Simulation summary

Compound  System  Method  Remark  ΔE(O_i) relative to the most stable O state there [eV]
O interface diffusion at the Mo(110) ∥ TaN(0001) CSL interface (WC-type TaN, N termination)  15:14 heterointerface supercell, azimuthal angle 0.4°, misfit strain of 1.4% and -0.7% accommodated in TaN  PBEsol  the same calculation in r2SCAN missed its lab check; an idealized interface; metastable, as the host can rebuild around the defect  0.00